First-principles data

At the ωB97X-D3(BJ) level, the pre-reactive complex in the gas-phase reaction of TiF4 with CH3C(O)OH forming Ti(CH3C(O)O)F3 and HF (spin-zero state) shows a H–F separation for the bond created by the reaction of 1.70 Å and a Mayer bond order of the new H–F bond made by the reaction of 0.08.
According to ωB97X-D3(BJ), the reactant complex (RC) of the protolysis RuO(NH2)2F2(g) + NH3(g) → RuO(NH2)3F(g) + HF(g) (spin-zero state) has a H–F separation for the bond created by the reaction of 2.21 Å and a Mayer bond order of the new H–F bond made by the reaction of 0.02.
According to ωB97X-D3(BJ), the reactant complex (RC) of the protolysis RuF5(g) + HBr(g) → RuBrF4(g) + HF(g) (quartet state) has a H–F separation for the bond created by the reaction of 2.58 Å and a Mayer bond order of the new H–F bond made by the reaction of 0.00.
At the ωB97X-D3(BJ) level, the reactant complex (RC) of the protolysis TiHF3(g) + H2(g) → TiH2F2(g) + HF(g) (spin-zero state) shows a H–F separation for the bond created by the reaction of 2.68 Å and a Mayer bond order of the new H–F bond made by the reaction of 0.00.
At the ωB97X-D3(BJ) level, the product-side complex in the gas-phase protolytic ligand exchange SiF4 + CH3C(O)OH → SiF3OC(CH3)(O) + HF (spin-zero state) shows a H–F separation for the bond created by the reaction of 0.95 Å and a Mayer bond order of the new H–F bond made by the reaction of 0.93.
At the ωB97X-D3(BJ) level, the reactant complex (RC) of the protolysis RhF5I(g) + HI(g) → RhF4I2(g) + HF(g) (spin-1/2 state) (remark: spin-contaminated) shows a H–F separation for the bond created by the reaction of 2.61 Å and a Mayer bond order of the new H–F bond made by the reaction of 0.00.
At the ωB97X-D3(BJ) level, the pre-reactive complex in the gas-phase reaction of GaF3 with HN(CH3)2 forming Ga(N(CH3)2)F2 and HF (spin-zero state) shows a H–F separation for the bond created by the reaction of 3.05 Å and a Mayer bond order of the new H–F bond made by the reaction of 0.00.
At the ωB97X-D3(BJ) level, the gas-phase TS for protolytic formation of WOFI3 from WOF2I2 and HI with release of HF (singlet PES) shows a forming H–F bond length of 1.42 Å and a Mayer bond order between the bond-forming H and F atoms of 0.19.
At the ωB97X-D3(BJ) level, the reactant complex (RC) of the protolysis Rh(NH2)2F4(g) + NH3(g) → Rh(NH2)3F3(g) + HF(g) (quartet state) shows a H–F separation for the bond created by the reaction of 1.60 Å and a Mayer bond order of the new H–F bond made by the reaction of 0.14.
According to ωB97X-D3(BJ), the gas-phase TS for protolytic formation of WF4I2 from WF5I and HI with release of HF (singlet PES) has a forming H–F bond length of 1.30 Å and a Mayer bond order between the bond-forming H and F atoms of 0.26.
At the ωB97X-D3(BJ) level, the product complex of the gas-phase protolysis RuOF4 + (CH3)3CNH2 → RuO((CH3)3CNH)F3 + HF (singlet) shows a H–F separation for the bond created by the reaction of 0.95 Å and a Mayer bond order of the new H–F bond made by the reaction of 0.88.